DFT results

Q: What does PET-OMat-S (machine-learned potential) give for Cd2Hg2SeTe3 in P3m1?
A: The elastic tensor component C44 is 11.34 GPa, the ν_VRH is 0.332, the polycrystalline longitudinal elastic wave velocity v_l is 2.853 km s⁻¹, the isotropic aggregate V_S is 1.430 km s⁻¹ and the Debye temperature from elastic wave velocities is 145.8 K.

Task: estimate the PET-OMAD-S (machine-learned potential) result for magnesium tin nitride in P3m1.
Answer: elastic tensor component C44 49.82 GPa, ν_VRH 0.289, polycrystalline longitudinal elastic wave velocity v_l 6.307 km s⁻¹, isotropic aggregate V_S 3.434 km s⁻¹ and Debye temperature from elastic wave velocities 472.6 K

Q: What does MACE-MPA-0 (machine-learned potential) give for Na2SrGeCl6 in R3?
A: The elastic tensor component C44 is 11.74 GPa, the ν_VRH is 0.312, the polycrystalline longitudinal elastic wave velocity v_l is 3.709 km s⁻¹, the isotropic aggregate V_S is 1.937 km s⁻¹ and the Debye temperature from elastic wave velocities is 212.4 K.

Task: estimate the PET-OMAD-S (machine-learned potential) result for WMo2Re in P4/mmm.
Answer: elastic tensor component C44 110.0 GPa, ν_VRH 0.340, polycrystalline longitudinal elastic wave velocity v_l 5.336 km s⁻¹, isotropic aggregate V_S 2.630 km s⁻¹ and Debye temperature from elastic wave velocities 354.5 K

Q: What does GGA-PBEsol give for SrHgSi in P63/mmc?
A: The elastic tensor component C44 is 30.36 GPa, the ν_VRH is 0.234, the polycrystalline longitudinal elastic wave velocity v_l is 3.753 km s⁻¹, the isotropic aggregate V_S is 2.210 km s⁻¹ and the Debye temperature from elastic wave velocities is 248.1 K.

Task: estimate the GGA-PBEsol result for InAlAsBi in P-4m2.
Answer: elastic tensor component C44 26.77 GPa, ν_VRH 0.305, polycrystalline longitudinal elastic wave velocity v_l 3.637 km s⁻¹, isotropic aggregate V_S 1.928 km s⁻¹ and Debye temperature from elastic wave velocities 206.8 K

Q: What does PET-MAD-S 1.6 (machine-learned potential) give for MgZnSc4O8 in R3m?
A: The elastic tensor component C44 is 61.51 GPa, the ν_VRH is 0.303, the polycrystalline longitudinal elastic wave velocity v_l is 7.985 km s⁻¹, the isotropic aggregate V_S is 4.246 km s⁻¹ and the Debye temperature from elastic wave velocities is 620.7 K.

Q: What does SevenNet-l3i5 (machine-learned potential) give for AgTlGeBr6 in P312?
A: The elastic tensor component C44 is 4.87 GPa, the ν_VRH is 0.392, the polycrystalline longitudinal elastic wave velocity v_l is 1.950 km s⁻¹, the isotropic aggregate V_S is 0.823 km s⁻¹ and the Debye temperature from elastic wave velocities is 85.17 K.

As measured, InP (zincblende, F-43m) has a Poisson's ratio of 0.369 (300 K, stress and strain within {111} plane; derived from measured elastic constants, ultrasonic wave velocity), a longitudinal speed of sound of 5.13 km/s (300 K), a transverse speed of sound of 3.1 km/s (300 K) and a Debye temperature of 321 K (300 K).
Q: What does r²SCAN give for rock-salt InP in Fm-3m?
A: The elastic tensor component C44 is 33.07 GPa, the ν_VRH is 0.288, the polycrystalline longitudinal elastic wave velocity v_l is 4.922 km s⁻¹, the isotropic aggregate V_S is 2.684 km s⁻¹ and the Debye temperature from elastic wave velocities is 324.4 K.

Task: estimate the PET-MAD-S 1.6 (machine-learned potential) result for Li2AgPO4 in I-42m.
Answer: elastic tensor component C44 42.94 GPa, ν_VRH 0.307, polycrystalline longitudinal elastic wave velocity v_l 5.334 km s⁻¹, isotropic aggregate V_S 2.816 km s⁻¹ and Debye temperature from elastic wave velocities 423.5 K

Q: What does HSE12 give for KNa2As in Fm-3m?
A: The elastic tensor component C44 is 17.39 GPa, the ν_VRH is 0.227, the polycrystalline longitudinal elastic wave velocity v_l is 4.010 km s⁻¹, the isotropic aggregate V_S is 2.385 km s⁻¹ and the Debye temperature from elastic wave velocities is 269.9 K.

Task: estimate the rev-vdW-DF2 result for Ir2ZnGe in Fm-3m.
Answer: elastic tensor component C44 62.99 GPa, ν_VRH 0.409, polycrystalline longitudinal elastic wave velocity v_l 4.288 km s⁻¹, isotropic aggregate V_S 1.686 km s⁻¹ and Debye temperature from elastic wave velocities 235.5 K

Task: estimate the MACE-MPA-0 (machine-learned potential) result for Mo2Ru4CuAl in R-3m.
Answer: elastic tensor component C44 61.53 GPa, ν_VRH 0.383, polycrystalline longitudinal elastic wave velocity v_l 6.105 km s⁻¹, isotropic aggregate V_S 2.663 km s⁻¹ and Debye temperature from elastic wave velocities 370.8 K

Task: estimate the PET-MAD-S 1.6 (machine-learned potential) result for NaLiMgTe2 in P3m1.
Answer: elastic tensor component C44 11.10 GPa, ν_VRH 0.254, polycrystalline longitudinal elastic wave velocity v_l 3.372 km s⁻¹, isotropic aggregate V_S 1.937 km s⁻¹ and Debye temperature from elastic wave velocities 210.9 K

Q: What does GGA-PBEsol give for Mg2Hg2SSe3 in P3m1?
A: The elastic tensor component C44 is 12.57 GPa, the ν_VRH is 0.372, the polycrystalline longitudinal elastic wave velocity v_l is 3.536 km s⁻¹, the isotropic aggregate V_S is 1.597 km s⁻¹ and the Debye temperature from elastic wave velocities is 179.7 K.

Q: What does PET-OMAD-S (machine-learned potential) give for CsGaAsH in P3m1?
A: The elastic tensor component C44 is 22.02 GPa, the ν_VRH is 0.253, the polycrystalline longitudinal elastic wave velocity v_l is 3.447 km s⁻¹, the isotropic aggregate V_S is 1.982 km s⁻¹ and the Debye temperature from elastic wave velocities is 227.2 K.

Task: estimate the PET-OMAD-S (machine-learned potential) result for ZrNi2P2 in P-3m1.
Answer: elastic tensor component C44 59.74 GPa, ν_VRH 0.328, polycrystalline longitudinal elastic wave velocity v_l 6.215 km s⁻¹, isotropic aggregate V_S 3.144 km s⁻¹ and Debye temperature from elastic wave velocities 435.0 K

Q: What does MACE-MPA-0 (machine-learned potential) give for V2W in I4/mmm?
A: The elastic tensor component C44 is 50.90 GPa, the ν_VRH is 0.370, the polycrystalline longitudinal elastic wave velocity v_l is 5.415 km s⁻¹, the isotropic aggregate V_S is 2.458 km s⁻¹ and the Debye temperature from elastic wave velocities is 339.4 K.

Task: estimate the PET-OMat-S (machine-learned potential) result for MnCoF6 in R-3 (remark: not the ground state).
Answer: elastic tensor component C44 50.33 GPa, ν_VRH 0.109, polycrystalline longitudinal elastic wave velocity v_l 4.378 km s⁻¹, isotropic aggregate V_S 2.900 km s⁻¹ and Debye temperature from elastic wave velocities 404.7 K

Task: estimate the MACE-MPA-0 (machine-learned potential) result for VWSi2C4 in P3m1.
Answer: elastic tensor component C44 28.88 GPa, ν_VRH 0.388, polycrystalline longitudinal elastic wave velocity v_l 6.286 km s⁻¹, isotropic aggregate V_S 2.687 km s⁻¹ and Debye temperature from elastic wave velocities 405.1 K

Task: estimate the PET-OMat-S (machine-learned potential) result for TiAuIn in P6_3/mmc.
Answer: elastic tensor component C44 30.41 GPa, ν_VRH 0.325, polycrystalline longitudinal elastic wave velocity v_l 3.858 km s⁻¹, isotropic aggregate V_S 1.966 km s⁻¹ and Debye temperature from elastic wave velocities 246.2 K

Q: What does PET-OMAD-S (machine-learned potential) give for C2GeSi7 in R3m?
A: The elastic tensor component C44 is 52.23 GPa, the ν_VRH is 0.272, the calculated Vickers hardness (empirical relation) is 8.549 GPa, the polycrystalline longitudinal elastic wave velocity v_l is 7.690 km s⁻¹, the isotropic aggregate V_S is 4.302 km s⁻¹ and the Debye temperature from elastic wave velocities is 566.8 K.

Task: estimate the SevenNet-l3i5 (machine-learned potential) result for Mn5SSe3Te in R3m (remark: not the ground state).
Answer: elastic tensor component C44 6.85 GPa, ν_VRH 0.424, polycrystalline longitudinal elastic wave velocity v_l 3.878 km s⁻¹, isotropic aggregate V_S 1.412 km s⁻¹ and Debye temperature from elastic wave velocities 160.4 K

Task: estimate the GGA-PBEsol result for CdHg3S3Te in R3m.
Answer: elastic tensor component C44 12.53 GPa, maximum zone-centre phonon frequency ω_max of the modelled cell 256.2 cm^-1, ν_VRH 0.377, polycrystalline longitudinal elastic wave velocity v_l 3.203 km s⁻¹, isotropic aggregate V_S 1.422 km s⁻¹ and Debye temperature from elastic wave velocities 158.6 K

Q: What does GGA-PBEsol give for K2MgCdBi2 in P-4m2?
A: The elastic tensor component C44 is 9.10 GPa, the ν_VRH is 0.261, the polycrystalline longitudinal elastic wave velocity v_l is 2.661 km s⁻¹, the isotropic aggregate V_S is 1.514 km s⁻¹ and the Debye temperature from elastic wave velocities is 156.4 K.

Q: What does GGA-PBEsol give for Sr3PBr3 in Pm-3m?
A: The elastic tensor component C44 is 14.04 GPa, the ν_VRH is 0.245, the polycrystalline longitudinal elastic wave velocity v_l is 4.034 km s⁻¹, the isotropic aggregate V_S is 2.345 km s⁻¹ and the Debye temperature from elastic wave velocities is 241.8 K.

Task: estimate the HSE result for CrGe4 in Im-3m.
Answer: elastic tensor component C44 46.73 GPa, maximum local spin moment 2.783 μB, ν_VRH 0.251, polycrystalline longitudinal elastic wave velocity v_l 4.502 km s⁻¹, isotropic aggregate V_S 2.596 km s⁻¹ and Debye temperature from elastic wave velocities 323.5 K

Task: estimate the PET-OMat-S (machine-learned potential) result for Hg3S2Se in P31m.
Answer: elastic tensor component C44 13.29 GPa, ν_VRH 0.350, polycrystalline longitudinal elastic wave velocity v_l 2.999 km s⁻¹, isotropic aggregate V_S 1.439 km s⁻¹ and Debye temperature from elastic wave velocities 158.1 K

Task: estimate the N12 result for Hf2Sn2SeS in P4mm.
Answer: elastic tensor component C44 14.29 GPa, ν_VRH 0.349, polycrystalline longitudinal elastic wave velocity v_l 4.093 km s⁻¹, isotropic aggregate V_S 1.969 km s⁻¹ and Debye temperature from elastic wave velocities 242.5 K

Q: What does PET-OMat-S (machine-learned potential) give for SrCa2Cd in P4mm?
A: The elastic tensor component C44 is 15.25 GPa, the ν_VRH is 0.251, the polycrystalline longitudinal elastic wave velocity v_l is 3.260 km s⁻¹, the isotropic aggregate V_S is 1.880 km s⁻¹ and the Debye temperature from elastic wave velocities is 184.7 K.

Task: estimate the PBEsol+D4 result for MgCuO2 in P4/mmm.
Answer: elastic tensor component C44 -6.41 GPa

Task: estimate the SevenNet-l3i5 (machine-learned potential) result for Ta4CN in I-4m2.
Answer: elastic tensor component C44 68.93 GPa, ν_VRH 0.349, polycrystalline longitudinal elastic wave velocity v_l 4.715 km s⁻¹, isotropic aggregate V_S 2.270 km s⁻¹ and Debye temperature from elastic wave velocities 316.1 K